Computed values

Compound; Space group; Method; Remark; Theoretical minimum vertical band gap [eV]
Zn₂MoO₄; C2/c, #15; DD-RSH-CAM; doubtful: the cell may not be fully relaxed; 1.139
SrNiCl₆; R3̄, #148; M06-SX; -; 2.419